Calculated properties

SevenNet-0 (machine-learned potential) predicts that tetragonal HfRu2Si2 (space group I4/mmm) (remark: without LO-TO splitting) has an ω_max(Γ) of 466 1/cm.

hybrid DFT (HSE06) gives tetragonal MgZr4Ag (space group P4/mmm) a density of electronic states g(E) within roughly 0.2 eV on either side of the Fermi level of 0.454 states/eV per atom.

DFT (LDA) predicts that tetragonal ZrCu6Al (space group P4/mmm) (lattice fixed to that of ZrNi6Al) has a density of electronic states g(E) within roughly 0.2 eV on either side of the Fermi level of 0.552 states/eV per atom.

hybrid DFT (HSE06) gives tetragonal NbRh2Hg (space group I4/mmm) (under biaxial strain of -2% in the (001) plane) a computed band-gap energy of 0.00 eV.

DFT (r2SCAN) gives tetragonal Ti2Mo2Ru (space group I4/mmm) a density of electronic states g(E) within roughly 0.2 eV on either side of the Fermi level of 0.474 states/eV per atom, a ħω_p (directional average) of 5.288 eV, a basal-plane Drude plasma energy ħω_p of 6.010 eV, a (ρλ)_avg over directions of 10.94 10⁻¹⁶ Ω m² and a basal-plane resistivity scaling figure of merit (ρ_0λ) of 8.502 10⁻¹⁶ Ω m².

DFT (r2SCAN) predicts that cubic ordered W0.5Mo0.5 (space group Fd-3m) has a cell volume per atom of 15.8 A^3/atom.

HISS predicts that CsCl-type RhIn (space group Pm-3m) (-0.8% biaxial strain in the (110) plane) (remark: without LO-TO splitting) has an ω_max(Γ) of 193 1/cm.

DFT (r2SCAN) predicts that Mg2Zn3Al (space group R-3m) (+1.6% biaxial strain in the (0001) plane, other dimensions held) has an average nearest-neighbor distance ⟨d_NN⟩ of 2.766 Å, a minimum distance from Zn to its nearest neighbors of 2.620 Å and a longest Zn bond length in the first coordination shell of 2.646 Å.

hybrid DFT (HSE06) gives tetragonal Pd3NiZn2 (space group P4/mmm) a cell volume per atom of 14.0 A^3/atom.

HISS predicts that Mg2HfTiO6 (space group R3) (-0.75% uniaxial strain along [0001]) has a computed band-gap energy of 6.23 eV.

r2SCAN+SOC gives trigonal Mg2Y3Al (space group P-3m1) a heat of formation of -0.26 eV/atom.

DFT (PBEsol) gives trigonal Ta7WN8 (space group P-3m1) a density of electronic states g(E) within roughly 0.4 eV on either side of the Fermi level of 0.299 states/eV per atom, a shear modulus (VRH average) of 227.8 GPa, an isotropic Young's modulus in the Voigt–Reuss–Hill (VRH) scheme of 564.6 GPa, a maximum phonon frequency at Γ (simulation cell) of 612.5 1/cm, a mixing enthalpy with respect to P63mc WN and P63mc TaN of -9.140 meV atom⁻¹ and an isotropic Poisson ratio (VRH) of 0.239.

DFT (r2SCAN) predicts that In3AlP4 (space group Pm) (remark: without LO-TO splitting) has an ω_max(Γ) of 413 1/cm.

DFT (LDA) predicts that orthorhombic ordered In0.25Al0.75P0.5Sb0.5 (space group Cmm2) has an average electron effective mass of 0.15 m0.

DFT (PBEsol) gives cubic ordered Na0.25Li0.75Br (space group Pm-3m) a heat of formation of -1.65 eV/atom.

hybrid DFT (HSE06) gives tetragonal ordered Si0.875Sn0.125 (space group I-42m) a computed band-gap energy of 1.02 eV.

DFT (PBEsol) gives tetragonal TiPtAl5 (space group P4/mmm) a K_0 of 121 GPa.

PET-OMat-S (machine-learned potential) predicts that zinc-blende SiGe (space group F-43m) (+1.5% uniaxial strain along [110]) has an E(ε) − E(0) of 1.856 meV atom⁻¹ and a uniaxial stress (+ tensile, − compressive) of 1.886 GPa.

DFT (PBEsol) gives cubic Mn2RhIn (space group F-43m) (lattice fixed to that of Mn2CoIn) a density of electronic states g(E) within roughly 0.2 eV on either side of the Fermi level of 1.134 states/eV per atom, a Fermi-surface average of v_F of 1.894 10⁵ m/s, a spin polarization ratio near the Fermi energy of -58.69 % and a max. atomic spin moment m_s of 3.305 Bohr magnetons.

WC predicts that monoclinic AuSn2Sb (space group C2/m) has a density of electronic states g(E) within roughly 0.4 eV on either side of the Fermi level of 0.453 states/eV per atom.

DFT (PBEsol) gives SrS3 (space group P-421m) a hole effective mass (harmonic mean over directions) of 1.060 m0, a shear modulus (VRH average) of 29.67 GPa, an isotropic Young's modulus in the Voigt–Reuss–Hill (VRH) scheme of 73.21 GPa, a C11 of 79.33 GPa and a C12 of 44.55 GPa.

SevenNet-l3i5 (machine-learned potential) gives trigonal WCuAl (space group P3_112) a heat of formation of 0.05 eV/atom.

SG4 predicts that rhombohedral ordered In0.2Ga0.8P0.6Sb0.4 (space group R3m) has a lowest optical phonon frequency at Γ (imaginary shown as negative) of 34.12 1/cm.

DFT (PBEsol) predicts that cubic CuAl7 (space group Fm-3m) has a total EPC strength λ of 0.438 and a 300 K electron mean free path of 12.81 nm.

DFT (PBEsol) gives hexagonal LaPdSi (space group P-6m2) (ε_[1-100] = +2.4%, uniaxial) (remark: without LO-TO splitting) an ω_max(Γ) of 299 1/cm.

DFT (r2SCAN) gives tetragonal AgPd5Al4 (space group P4/mmm) a cell volume per atom of 14.6 A^3/atom.

vdW-DF-cx gives tetragonal LaTiIr2Ga (space group I-4m2) a cell volume per atom of 19.1 A^3/atom.

hybrid DFT (HSE06) gives trigonal BaBeAsH (space group P3m1) a computed band-gap energy of 2.11 eV.

r2SCAN+D3(BJ) gives trigonal V2ZrS5Te (space group P3m1) (lattice fixed to that of V2MoS5Te) (remark: without LO-TO splitting) an ω_max(Γ) of 437 1/cm.

DFT (r2SCAN) gives orthorhombic Hf2TiGeO8 (space group Cmmm) a ρ_calc of 7.476 g/cm^3, an average nearest-neighbor distance ⟨d_NN⟩ of 1.946 Å, a unit-cell edge length a of 6.553 Å, a b of 6.647 Å, a lattice parameter c of 6.175 Å and a ⟨d⟩ from the Ti site to its 6 NNs of 1.986 Å.

hybrid DFT (HSE06) predicts that tetragonal NaAlSnO4 (space group I-4) has a cell volume per atom of 15.8 A^3/atom.

DFT (r2SCAN) gives trigonal HfSiC2 (space group P3m1) a cell volume per atom of 13.1 A^3/atom.